DFT results

When a substitutional Au impurity at the Ge site (Au_Ge) in rutile GeO2 (space group P4_2/mnm) (charge -1, spin 1, about D2h symmetry, nucleus: O with 3 Ge at 1.85 to 1.90 Å, 4.39 Å from the atom with the most spin, mean of 2 alike) is calculated with PBEsol on HSE06 geometries, the isotropic ¹⁷O hyperfine constant A_iso is -18.0 MHz, the anisotropic ¹⁷O hyperfine coupling constant b (A∥ = a + 2b) is -1.20 MHz, the e²qQ/h for ¹⁷O is 7.55 MHz and the ∫(ρ↑ − ρ↓) dV over the atom's Voronoi cell is 0.017 electrons.

We ran r2SCAN meta-GGA on a Ga atom (bonded to 5 O; 3.12 Å from the defect) at interstitial H (charge -1; as H on metal; nearest metals Ga at 1.6 Å, In at 2.1 Å, Ga at 2.8 Å, Ga at 2.8 Å and Ga at 2.8 Å) in amorphous In-Ga mixed oxide with a molar In-to-Ga ratio of 1:2 (remark: such values missed their lab check; a learned potential made the glass; usually not the lowest form at this charge) and found that its C_Q(⁷¹Ga) is 10.9 MHz and its η (EFG) is 0.63.

When the reaction Si3H8* → SiH3SiH2SiH2* + H* on Si-terminated Mo3Si(110) precovered with 8.9 Cl per nm² (1.35 nm² cell) is calculated with RPBE//rev-vdW-DF2 (remark: the surface itself rearranges; the layer rearranges into a higher form than its reference, and a lower one may exist; an adsorbed state may be short-lived; the barrier may be too high, as the path starts above the reactants' lowest state; the saddle has no imaginary mode on a rigid slab; the barrier may be too low, as DFT didn't follow the whole path), the activation energy of the reverse reaction from the separately adsorbed products is 1.35 eV.

When one Al atom on free-standing pristine monolayer 1T-PtSe2 is calculated with HSE06+rVV10 on r2SCAN+rVV10 geometries (remark: the same calculation in r2SCAN+rVV10 missed its lab check; may not be converged; at its deepest site the atom has taken the place of one Pt, which it pushed off), the −ΔE_ads at the most stable site, relative to the free atom is 4.07 eV.

When a Si dangling bond (backed by two O and one Si) with added NH2 (charge 0; 1.7 Å into the amorphous SiO2 from the interface; nearest its centre are N at 0.3 Å, H at 1.1 Å and H at 1.1 Å) in a stack of Si(110)–SiO2 interface is calculated with PBEsol on HSE06 geometries (remark: atoms' shifts narrowly missed their lab check; one small model of the interface), the defect-induced initial-state ΔE_B(O 1s) for one atom at a distance of 3.1 Å from the defect center is 0.17 eV, the defect-induced initial-state ΔE_B(Si 2p) for one atom at a distance of 3.2 Å from the defect center is 0.03 eV, the defect-induced initial-state ΔE_B(O 1s) for one atom at a distance of 3.2 Å from the defect center is 0.03 eV, the defect-induced initial-state ΔE_B(O 1s) for one atom at a distance of 3.3 Å from the defect center is -0.11 eV, the defect-induced initial-state ΔE_B(Si 2p) for one atom at a distance of 3.4 Å from the defect center is 0.07 eV and the defect-induced initial-state ΔE_B(Si 2p) for one atom at a distance of 3.5 Å from the defect center is 0.06 eV.

When Al(C2H5)(pentane-2,4-dionate) adsorbed on Al-terminated NiAl(100) (acac: acetylacetonate) is calculated with rev-vdW-DF2 (remark: this method missed its lab check), the formation energy taking Al(s), CH4(g), H2O(g) and H2(g) as the reference states is 1.85 eV.

We ran r2SCAN-D4//ωB97X-D3(BJ) on the gas-phase dissociative electron attachment e⁻ + CoFCl(tmeda) → CoF(tmeda)⁻ (as loosely held pieces) + Cl (tmeda: tetramethylethylenediamine) (remark: not checked against measurements) and found that its thermodynamic threshold (T = 0 K) is 4.73 eV.

When the etch step *GaBr + HBr(g) → *GaBr-Br + H (on 1 As), where Br is shared with Ga (HBr splitting its H-Br bond; once the site has reacted with 1 HBr) on bare GaAs(110) (1.35 nm² cell) is calculated with r2SCAN+rVV10 (remark: the molecule first splits at other atoms; the saddle covers only a later part of the step; so low a frequency is only rough), the lower-bound value of the transition structure's imaginary frequency is 83 cm^-1.

When a Ga atom (bonded to 4 O; 2.72 Å from the defect) at interstitial H (charge -1; as a hydroxyl; nearest metals Zn at 2.5 Å, Zn at 2.6 Å, Zn at 2.6 Å, Ga at 2.7 Å and In at 2.7 Å) in amorphous multicomponent oxide with In, Ga and Zn cations in a mole ratio of 2:1:3 is calculated with r2SCAN meta-GGA (remark: not checked against measurements; a learned potential made the glass; it may ionize in a larger cell; metals trap two of the electrons, and in HSE06 such forms are almost never as stable as charge +1; without the cell's charged background, about 0.2 eV higher per unit of positive charge; with the core hole its sign may differ), the ΔE_B(Ga 1s, initial state) with respect to the pristine-film Ga average is 0.26 eV and the initial-state Ga 1s core-level binding energy shift relative to the same atom in the defect-free structure is 0.13 eV.

When the reaction Si-H* + AlH3(NMe3) → Si-AlH2(NMe3)* + H2 (ligand exchange on a hydrogen-ended surface) on H-terminated Si(100)-(2×1) with one H per dimer atom (cell area 1.18 nm²) is calculated with HSE06-D3(BJ)//r2SCAN+rVV10 (remark: its k-points omit Γ, so the gap may be too wide), the theoretical thin-slab band gap including surface states before the reaction is 2.12 eV, the top of the slab's occupied states referenced to vacuum before the step is -5.50 eV, the E_LUMO − E_vac of the slab before reaction is -3.38 eV, the theoretical transition-state bandgap of the thin slab with surface states included is 2.12 eV, the theoretical band gap of the thin slab after the reaction step (surface states included, any gas-phase product removed) is 2.12 eV and the position of the slab's highest filled level on the vacuum scale following the reaction and release of any volatile product is -4.53 eV.

When cubic SiC (3C, F-43m) with 6.25% of the silicon atoms replaced by zinc (3.0×10²¹ cm⁻³) (neutral dopants arranged periodically, fixed undoped r2SCAN cell, without spin-orbit interaction) is calculated with r2SCAN meta-GGA (remark: not checked against measurements; its carriers are neither clearly free nor bound; the valence band edge is ill-defined), the doping-induced valence-band-edge shift ΔE_v for the lowest split component (minority spin) is -0.433 eV, the minority-spin spectral weight carried by the lowest level arising from the splitting of the valence band maximum (VBM) is 44 %, the minority-spin VB edge shift (doped − undoped), second-lowest split level is 0.684 eV and the spectral weight of the second-lowest VBM-derived level (minority spin) is 49 %.

When Ru(tmm)(CO)3 adsorbed on Ru(0001) precovered with 7.5 CO per nm² (1.59 nm² cell, tmm: trimethylenemethane) is calculated with r2SCAN+rVV10//rev-vdW-DF2 (remark: the same calculation in rev-vdW-DF2 missed its lab check on clean surfaces), the ΔE_ads (negative for stable adsorption) is -3.21 eV.

When interstitial H next to interstitial H in 3C-SiC (space group F-43m) (3C polytype, charge 0, Cs symmetry) is calculated with PBEsol at r2SCAN's lattice, the H–C bond length at the defect is 1.100 Å and the defect bond length d_H-Si (shortest) is 1.499 Å.

When W migration by the vacancy mechanism in ZrC (space group Fm-3m) (on Zr's site, paired with a vacancy of Zr) is calculated with PBEsol on r2SCAN geometries (remark: the same calculation in r2SCAN missed its lab check; a lower path may be missing), the activation energy for diffusion with a frozen-in vacancy concentration is 5.45 eV.

When an N vacancy near the interface of SiO2 on Si3N4 (model 2) (4.9 Å into the amorphous Si3N4 from interface 2, at a site bonded to 3 Si) is calculated with TASK (remark: one site in one model; the glass itself may hold the carrier; its rebonding leaves an atom further out short of a bond; the same calculation in HSE06 missed its lab check), the E_t − E_v (+3/+1), a-Si3N4 is 0.87 eV.

When a surface Hf atom (bonded to 5 O and H, and to C of the adsorbate; 0.8 Å below the adsorbate-free surface's top heavy atom) beside intact adsorbed GaMe3 on bare m-HfO2(001) surface (areal coverage of 0.95 per square nanometer) is calculated with r2SCAN ΔSCF on r2SCAN+rVV10 geometries (remark: its lab check passed, but had no case like this; the surface is metastable, as it has a lower form; less sure for a transition metal in a compound), the hafnium 4f7/2 core-electron binding energy shift (ΔCEBE) from the same level in the substrate is 0.03 eV, the Hf 4f7/2 initial-state shift vs. the substrate line is 0.01 eV and the Hf 4f7/2 core-level shift from the substrate line (final-state part only) is 0.02 eV.